crystal, case, method, remark, equilibrium charge state for E_F = E_VBM of a-Al2O3 [e], stable charge state with the Fermi level at the conduction band minimum of a-Al2O3 [e]
"near-interfacial V_O defect containing 2 added H atoms, a-Al2O3 on a-SiO2", at a depth of 0.5 Å in amorphous SiO2 from interface 1, HISS, one site in one model; shallow levels aren't counted; the passivant doesn't stay bonded at the defect; includes a wider rearrangement of the stack, 4, -2